Calculated properties

Formula	Symmetry	System	Functional	Remark	Result	measured
AgPd6Pt	P4/mmm, tetragonal	-	MGGAC	-	density of states within about 0.4 eV of the Fermi energy 1.401 states/eV per atom	-
CGaV2	P63/mmc, hexagonal	yttrium-for-vanadium substitution, 25% Y doping	DFT (r2SCAN)	doubtful: the average over energy may be far from the value at the Fermi level itself, and can even change the other way	density of states within about 0.4 eV of the Fermi energy 0.536 states/eV per atom	-
AcSe4Tl2Y	P2/m, monoclinic	indium-for-thallium substitution (site 1 of 2), substituted fraction x = 1/8	hybrid DFT (HSE06)	-	calculated width of the largest electronic gap close to EF 1.902 eV; calculated E_gap (HOMO-LUMO) 1.902 eV	-
HfSr2Te4	Pbam, orthorhombic	(0 1 0) facet, film 19.7 angstroms in thickness	DFT (PBEsol)	-	conduction band minimum below the vacuum level 3.8 eV	-
NaCuTiF6	P312	-	hybrid DFT (HSE06)	-	calculated bandgap 2.5 eV	-
KZrTe2	-	(11-20) film, about 8 Å thick (on the ordered crystal's own axes)	HSEsol	-	calculated bandgap 0.0 eV	-
Cu2GeTe3	Cmc21	-	DFT (PBEsol)	-	formation enthalpy 0.0 eV per atom	Cu2GeTe3 (phase not stated): formation enthalpy -92 kJ/mol, or -0.159 eV/atom (298 K, EMF)
Al3As2Sb	Cmcm, orthorhombic	-	MACE-MPA-0 (machine-learned potential)	-	Voigt–Reuss–Hill shear modulus 28.97 GPa; modulus of elasticity (Hill average) 76.57 GPa; Γ-point frequency of the computational cell's topmost phonon branch 283.7 cm^-1; mixing enthalpy with respect to P63/mmc AlAs and P63/mmc AlSb 9.548 meV per atom; ν_VRH 0.322; longitudinal sound velocity vl (polycrystalline) 4.756 km s⁻¹	-